When tetragonal Al$_{5}$P$_{2}$AsBi$_{2}$ in I-4m2 is calculated with HISS, the calculated band gap is 1.18 eV. We ran hybrid DFT (HSE06) on monoclinic ordered Mg$_{0.5}$Cd$_{0.5}$Te$_{0.5}$S$_{0.5}$ in Pm (+3.6% shear, axes [001] and [010]) and found that its calculated band gap is 1.89 eV. We ran DFT (r2SCAN) on cubic Ti$_{6}$PdSn in Pm-3 and found that its calculated band gap is 0.00 eV. When rhombohedral MgPb$_{3}$SnTe$_{5}$ in R3m is calculated with hybrid DFT (HSE06), the calculated band gap is 0.86 eV. We ran rVV10 on trigonal Pt$_{3}$SSe$_{2}$Te$_{3}$ in P3m1 (+3% [1-100] uniaxial strain, lateral dimensions fixed) and found that its calculated band gap is 0.00 eV. When Cr3Si-type Ta$_{3}$Pt is calculated with HISS, the calculated band gap is 0.00 eV. Measurements on Ta3Pt (Pm-3n) find a band gap of 0 eV (A15, a metal, no gap). We ran PBEsol+DMFT on tetragonal ZrTi$_{2}$CuGa$_{2}$ in I4/mmm and found that its calculated band gap is 0.00 eV. When tetragonal Mg$_{6}$SiAl in P4/mmm is calculated with M06-SX, the calculated band gap is 0.00 eV.